Calculated properties

| Formula | Symmetry | Functional | Result |
|---|---|---|---|
| Cu5NbO4 | P1 | r2SCAN | theoretical density 6.43 g/cm^3; energy relative to competing phases 56 meV atom⁻¹; atomisation energy per atom 4.91 eV/atom; total DOS at the Fermi energy 0.15 per eV per atom |
| ZrSi6 | Cmcm | r2SCAN | theoretical density 3.18 g/cm^3; energy relative to competing phases 34 meV atom⁻¹; atomisation energy per atom 5.06 eV/atom; total DOS at the Fermi energy 0.12 per eV per atom |
| Bi2IrO7 | P-1 | r²SCAN+rVV10 | theoretical density 9.05 g/cm^3; energy relative to competing phases 52 meV atom⁻¹; atomisation energy per atom 4.23 eV/atom; total DOS at the Fermi energy 0.16 per eV per atom |
| PdTa2O7 | Pnma | r²SCAN+rVV10 | theoretical density 8.41 g/cm^3; energy relative to competing phases 38 meV atom⁻¹; atomisation energy per atom 6.41 eV/atom |
| La2Yb2Te5 | P-4m2 | r²SCAN+rVV10 | theoretical density 6.93 g/cm^3; energy relative to competing phases 37 meV atom⁻¹; atomisation energy per atom 4.66 eV/atom; total DOS at the Fermi energy 0.71 per eV per atom |
| CrMo2O6 | P42/mnm | r²SCAN+U | theoretical density 5.75 g/cm^3; energy relative to competing phases 4 meV atom⁻¹ |
| Li2Co2Rh2Ga5 | R-3m | r2SCAN | theoretical density 7.95 g/cm^3; energy relative to competing phases 22 meV atom⁻¹; atomisation energy per atom 3.86 eV/atom; total DOS at the Fermi energy 0.35 per eV per atom |
| Sc2Co4H | R3m | r2SCAN | theoretical density 6.37 g/cm^3; energy relative to competing phases 107 meV atom⁻¹; atomisation energy per atom 4.42 eV/atom; total DOS at the Fermi energy 0.61 per eV per atom |
| Sc2TeSe | R3m | r2SCAN | theoretical density 5.43 g/cm^3; energy relative to competing phases 43 meV atom⁻¹; atomisation energy per atom 4.78 eV/atom; total DOS at the Fermi energy 0.12 per eV per atom |
| KNaRuO4 | Pnna | r2SCAN | theoretical density 3.79 g/cm^3; energy relative to competing phases 1 meV atom⁻¹; atomisation energy per atom 4.28 eV/atom |
| TiW3Si2 | Fmm2 | r2SCAN | theoretical density 12.47 g/cm^3; energy relative to competing phases 48 meV atom⁻¹; atomisation energy per atom 6.64 eV/atom; total DOS at the Fermi energy 0.71 per eV per atom |
| BeMnF6 | Imm2 | r²SCAN+U | theoretical density 2.90 g/cm^3; energy relative to competing phases 15 meV atom⁻¹ |
| FeNiIr2 | I-4m2 | r2SCAN | theoretical density 16.08 g/cm^3; energy relative to competing phases 52 meV atom⁻¹; atomisation energy per atom 5.96 eV/atom; total DOS at the Fermi energy 0.76 per eV per atom |
| SnWO3 | R3m | r²SCAN+rVV10 | theoretical density 7.71 g/cm^3; energy relative to competing phases 157 meV atom⁻¹; atomisation energy per atom 5.83 eV/atom |
| ScGa3N4 | Pmn21 | r2SCAN | theoretical density 5.33 g/cm^3; energy relative to competing phases 112 meV atom⁻¹; atomisation energy per atom 4.89 eV/atom |
| SrYMnFeO6 | R3 | r²SCAN+U | theoretical density 5.65 g/cm^3; energy relative to competing phases 33 meV atom⁻¹ |